DFT results

formula  space group  functional  remark  excess enthalpy over a mechanical mixture of P4/nmm ZrSiS and P4/nmm ZrSiSe [meV atom⁻¹]
ordered ZrSiSe0.25S0.75  I4mm, No. 107  LDA  -  9.856
ordered ZrSiSe0.5S0.5  P4mm, No. 99  LDA  doubtful  10.65